Calculated properties

[BEEF-vdW] Ti3Nb3Ir2 (Pmm2), neutral Ir vacancy (site 1 of 2), 32-atom cell: density of states within about 0.4 eV of the Fermi level = 0.985 states/eV per atom